Computed values

With r²SCAN+rVV10, we obtain for Bi substituting for Mo in alpha-MoTe$_{2}$ (remark: this charge state isn't settled) a d$_{NN}$(Bi–Te) at q = +1 of 2.92 Å, a distance of the Bi atom from the lattice site, charge +1 of 0.16 Å, a d$_{NN}$(Bi–Te) at q = 0 of 2.94 Å, a distance of the Bi atom from the lattice site, charge 0 of 0.09 Å, a d$_{NN}$(Bi–Te) at q = -1 of 2.92 Å and a distance of the Bi atom from the lattice site, charge -1 of 0.30 Å.